[PBEsol on HSE06 bands with spin–orbit coupling] 2H-SnS2 in P-3m1, holes: 300 K drift mobility = 6.9 cm²/Vs, μw (300 K) = 120 cm²/Vs, diffusion coefficient D at room temperature = 0.18 cm²/s, carrier momentum relaxation time τm at room temperature = 5.9 fs, acoustic-mode share of the electrical resistance to the nearest 5 per cent = 35, conductivity effective mass m*c at room temperature = 1.5 m₀
[PBEsol on HSE06 bands with spin–orbit coupling] layered lithium niobite, electrons in the conduction band: 300 K drift mobility = 9.2 cm²/Vs, μw (300 K) = 41 cm²/Vs, diffusion coefficient D at room temperature = 0.24 cm²/s, carrier momentum relaxation time τm at room temperature = 13 fs, acoustic-mode share of the electrical resistance to the nearest 5 per cent = 0.00, conductivity effective mass m*c at room temperature = 2.6 m₀
[PBEsol on HSE06 bands with spin–orbit coupling] wurtzite MgTe in P63mc, holes: 300 K drift mobility = 29 cm²/Vs, μw (300 K) = 55 cm²/Vs, diffusion coefficient D at room temperature = 0.75 cm²/s, carrier momentum relaxation time τm at room temperature = 18 fs, acoustic-mode share of the electrical resistance to the nearest 5 per cent = 15, conductivity effective mass m*c at room temperature = 1.1 m₀
[PBEsol on HSE06 bands with spin–orbit coupling] α-germanium(II) selenide in Pnma, electrons in the conduction band (remark: Along at least one direction, the mobility isn't converged): 300 K drift mobility = 61 cm²/Vs, μw (300 K) = 43 cm²/Vs, diffusion coefficient D at room temperature = 1.6 cm²/s, carrier momentum relaxation time τm at room temperature = 19 fs, conductivity effective mass m*c at room temperature = 0.55 m₀, DOS effective mass including valley degeneracy at room temperature = 0.80 m₀
[PBEsol on HSE06 bands with spin–orbit coupling] chalcopyrite magnesium silicon diphosphide in I-42d, holes in the valence band: 300 K drift mobility = 260 cm²/Vs, μw (300 K) = 84 cm²/Vs, diffusion coefficient D at room temperature = 6.7 cm²/s, carrier momentum relaxation time τm at room temperature = 77 fs, acoustic-mode share of the electrical resistance to the nearest 5 per cent = 10, conductivity effective mass m*c at room temperature = 0.52 m₀